First-principles data

When amorphous Al36Hf24Ti22Ta18 oxide is calculated with r2SCAN with HSE06's shift (remark: a learned potential made the glass), the calculated optical gap E_opt from Tauc extrapolation is 4.23 eV and the RI at 633 nm is 2.031. When amorphous Sb-Se-S-As (23 at.% Se, 16 at.% S and 11 at.% As, balance Sb) is calculated with r2SCAN+rVV10 (remark: a learned potential made the glass), the density (d) is 5.223 g/cm3, the Young's modulus is 24.2 GPa, the average coordination number Z is 2.75, the average bond distance is 2.668 angstrom and the energy of formation ΔE_f is -0.0695 eV per atom.